## N-decorated O vacancy near the interface of amorphous SiO2 on amorphous InGaZnO4 (interface model 2), a-InGaZnO4 side of interface 1, d = 1.2 Å
r2SCAN meta-GGA results
remark: one site in one model; the defect moves or rebonds away from this site; a nearby site is lower; a lower structure may be missing; an unsure charge correction; not checked against measurements
binding energy (positive if bound) relative to a free N atom (Fermi level at the VBM of amorphous InGaZnO4): 2.62 eV

## O-deficient site (V_O) with added N close to the a-Al2O3/a-InGaZnO4 interface, a-InGaZnO4 side of interface 2, d = 0.7 Å
HISS results
remark: one site in one model; a lower structure may be missing; includes a wider rearrangement of the stack; an unsure charge correction; not checked against measurements
binding energy (positive if bound) relative to a free N atom (charge +2 before and after): 1.60 eV
binding energy (positive if bound) relative to a free N atom (Fermi level at the VBM of amorphous InGaZnO4): 3.68 eV